First-principles data

## the reaction Al(CH3CH(CH2)CH3)(N(CH3)2)* → Al(CH3CH(CH2)CH3)* + N(CH3)2* on Al/Sc-terminated Al3Sc(111)
harmonic transition-state theory on optB88-vdW//rev-vdW-DF2 results
remark: the same calculation in rev-vdW-DF2 missed its lab check on barriers
log10 k_fwd (s⁻¹) at 200 °C: 5.8
log10 k_fwd (s⁻¹) at 300 °C: 7.1
log10 k_fwd (s⁻¹) at 400 °C: 8.0
lg(k_rev/s⁻¹) at 300 °C, site-normalised, unit coverages: 10.3

## the reaction CH3CH2CH2* → CH3CH2CH* + H* on Rh(111)
harmonic transition-state theory on RPBE//rev-vdW-DF2 results
log10 k_fwd (s⁻¹) at 200 °C: 11.2
log10 k_fwd (s⁻¹) at 300 °C: 11.5
log10 k_fwd (s⁻¹) at 400 °C: 11.8
lg(k_rev/s⁻¹) at 300 °C, site-normalised, unit coverages: 6.6

## c-[C(C(CH2)(CH3))CHCHC(CH2)CHCH]* + O* → c-[C(C(CH)(CH3))CHCHC(CH2)CHCH]* + OH* on Ru(0001)
harmonic transition-state theory on r2SCAN+rVV10//rev-vdW-DF2 results
remark: the same calculation in rev-vdW-DF2 missed its lab check on barriers
200 °C forward rate constant per site at unit coverages, log10(k/s⁻¹): -3.9
300 °C forward rate constant per site at unit coverages, log10(k/s⁻¹): -0.9
400 °C forward rate constant per site at unit coverages, log10(k/s⁻¹): 1.2
lg(k_rev/s⁻¹) at 300 °C, site-normalised, unit coverages: 3.3

## fluorinated α-Al2O3(0001), with 15.3 F per nm², reaction Al(OH)* + F* + H2O(g) → Al(OH)2* + HF(g) at a top Al atom (originally bonded to 3 O and 3 F), 1.37 nm² cell
ωB97M-V//r2SCAN+rVV10 results
remark: not checked against measurements
reaction energy ΔE for taking up the ligand: 0.27 eV

## bare Mo(110) surface, reaction MoO2Cl2 → MoO2Cl* + Cl* at a full inhibitor layer of methanethiol (bound by MeSH → CH3S* + ½ H2; 7.8 per nm²), in-plane cell area 1.54 nm²
r2SCAN+rVV10 results
remark: an inhibitor lifts off the surface, over an unknown barrier; an unconfirmed saddle; includes a rearrangement of the surface; the inhibitors move aside, over an unknown barrier
Bader charge of the reacting Cl atom at the transition state: -0.73 e

## F on O's site in amorphous In-Ga-Zn oxide (In:Ga:Zn = 3:2:1), at an O site originally bonded to Ga at 1.88 Å, Zn at 1.98 Å, In at 2.36 Å, In at 2.58 Å
r²SCAN results
remark: a learned potential made the glass; not checked against measurements; one site in one model; includes a lasting rearrangement of the glass
(+/-) transition level below the conduction band: -0.77 eV

## CH3C/CoAl(110) with mixed Al/Co termination
optB88-vdW//rev-vdW-DF2 results
remark: the same calculation in rev-vdW-DF2 missed its lab check
energy of formation from CH4(g) and H2(g): 1.23 eV

## reaction Si(NC4H8)(g) + e⁻ → Si(g) + NC4H8⁺(g, rearranged) + 2e⁻, ligand: pyrrolidino
r2SCAN-D4//ωB97X-D3(BJ) results
remark: not checked against measurements
thermodynamic threshold (T = 0 K): 9.12 eV